## IrHfSi2 (Pmn2_1)
DFT (r2SCAN) results
enthalpy of formation: -0.67 eV atom⁻¹

## Pb4Sn5Si3 (P3m1), constrained to the Sn5Ge4Si3 lattice
PET-MAD-S 1.6 (machine-learned potential) results
lowest optical phonon frequency at Γ (imaginary shown as negative): -31.30 cm⁻¹

## Ba4SbBr5 (Immm)
DFT (r2SCAN) results
mass per unit volume: 4.180 g/cm³
avg. NN distance rNN: 3.298 angstrom
a: 5.052 angstrom
lattice constant b: 9.036 angstrom
c: 18.63 angstrom
mean interatomic distance between barium and its 6 nearest neighbouring atoms: 3.365 angstrom

## Bi3GaIn2 (I-4m2), constrained to the In2GaSb3 lattice
DFT (r2SCAN) results
avg. NN distance rNN: 2.759 angstrom
Bi-site bond length averaged over the 4 nearest neighbours: 2.781 angstrom

## LuSbO4 (P2/c), constrained to the LuBiO4 lattice
ωB97X results
theoretical direct band gap: 8.516 eV

## AlGa2BP4 (R3m), -2.25% (11-20) biaxial strain, out-of-plane dimension fixed
PET-OMat-S (machine-learned potential) results
strain energy: 14.08 meV/atom
⟨σ∥⟩ (tension positive): -5.651 GPa

## VTi2Si3 (Amm2)
hybrid DFT (HSE06) results
theoretical energy gap: 0.00 eV

## Co6ZrHfSc4 (I4/mmm)
MACE-MPA-0 (machine-learned potential) results
polycrystalline shear wave velocity: 2.865 km s⁻¹
Debye temperature ΘD from the average sound velocity: 381.4 K

## InSc5N6 (Pmmm)
TPSSh results
theoretical direct band gap: 1.132 eV

## double perovskite CaHe2ZrF6
MS2 results
remark: doubtful: it includes the strain energy of another functional's geometry
enthalpy of formation: -3.02 eV atom⁻¹

## TaLi7O6 (R3)
DFT (r2SCAN) results
remark: without LO-TO splitting
highest optical phonon frequency at Γ: 757 cm⁻¹

## Al2ScN3 (I-4m2), P = 10 GPa
DFT (r2SCAN) results
ΔV/V0: -4.783 %